Computed values

Formula & Space group & System & Theory & Remark & Result \\
\hline
RuRh & C2 & at 8 GPa & AM05 & - & DOS near EF (about ±0.2 eV) 0.876 states/eV per atom \\
ordered Hf0.5Zr0.5SeTe & - & 2D slab, +3% uniaxial strain along a shortest lattice vector & PBE & doubtful & DOS near EF (about ±0.2 eV) 0.106 states/eV per atom \\
ZrN & P63/mmc & -0.5% uniaxial strain along [0001] & LDA+SOC & - & DOS near EF (about ±0.2 eV) 0.364 states/eV per atom; average electron speed at the Fermi level 4.631 10⁵ m/s \\
WPt & Pmma & -3% biaxial strain in the (100) plane, other dimensions held & LDA & - & DOS near EF (about ±0.2 eV) 0.612 states/eV per atom; average electron speed at the Fermi level 4.333 10⁵ m/s; strain energy Es 77.07 meV atom⁻¹; average in-plane normal stress (+ tensile, − compressive) -30.07 GPa \\